First-principles data

| Crystal | Symmetry | System | Functional | Result |
|---|---|---|---|---|
| MoTc2Ge | Fm-3m | - | r2SCAN meta-GGA | r2SCAN resistivity of a square wire of width 8 nm at 300 K 60.3 μΩ·cm |
| orthorhombic NbO4Ta | Cmmm | - | r²SCAN+rVV10 | total magnetic moment per atom 0.00 μ_B/atom |
| LiCaN | Pnma | - | a calculation of effective masses (r²SCAN on HSE06's structure, without spin-orbit coupling) | average hole effective mass 2.77 m₀; electron DOS mass 0.33 m₀; electron effective mass in the lightest direction 0.30 m₀; largest principal value of the conduction-band effective mass tensor 0.37 m₀; energy separation to the next conduction band at the CBM 0.76 eV; density of states effective mass of holes m_dh 3.91 m₀ |
| rhombohedral Au3Bi2Na2Rb | R-3m | - | HSE06 hybrid DFT | calculated band gap E_g 0.28 eV |
| tetragonal Br2SeZn2 | P-4m2 | - | HSE06+D3 | calculated band gap E_g 3.28 eV |
| monoclinic F7GaHf | C2/m | - | r2SCAN meta-GGA | total magnetic moment per atom 0.00 μ_B/atom |
| RuPtBe2 | Fm-3m | wavelength: 633, thickness: 10 | GGA-PBEsol | C* 15; solar absorptivity of a planar surface 30 %; daylight transmittance at a film thickness of 10 nm 43 %; photon-energy span of the hyperbolic band 0.00 eV; reflectance difference between polarizations at 633 nm 0 points; volume-normalized absorption cross-section of a small spherical particle in water, averaged over λ = 400–700 nm 22.9 μm² per μm³ |
| triclinic Al2BaI6Te | P1 | - | r²SCAN+rVV10 | calculated direct band gap 3.58 eV |
| orthorhombic NO2PrTi | P212121 | - | r²SCAN+rVV10 | total (electronic + ionic) dielectric constant 50.9 |
| tetragonal Cu2LaSi2 | I4/mmm | - | r2SCAN meta-GGA | λ_ep⟨(ħω)²⟩ with the r²SCAN functional 187 meV²; logarithmic average phonon frequency ω_log in r2SCAN 19.1 meV |
| L-FMg2N | - | - | HSE06 hybrid DFT | calculated band gap E_g 3.60 eV |
| defect chalcopyrite Ga2HgS4 | I-4 | - | r2SCAN meta-GGA | largest principal effective mass of holes 1.38 m₀; separation ΔE between the top valence band and the next lower band at the hole band edge 0.00 eV; smallest direct gap between the first and second conduction bands near the band edge 1.89 eV; minimum energy spacing between the highest and second-highest valence bands near the band edge 0.00 eV; absolute CBM offset between spin channels 0.00 eV; abs(E_v↑ − E_v↓) 0.00 eV |